First-principles data

Within DFT-PBE, the (1 0 0) surface plane of TiZrO4 in P-421m (thickness t = 4.8 Å) is found to have an electron affinity of 4.17 eV.